First-principles data

Compound	Space group	Functional	V/N [Å^3/atom]
Pd9Au2Bi4	P-3m1	r2SCAN meta-GGA	18
Al12AuY4	Im-3m	r2SCAN meta-GGA	19
Na3NdS6Sm2	C2/m	r2SCAN meta-GGA	24
CuRh2	C2/m	r2SCAN meta-GGA	13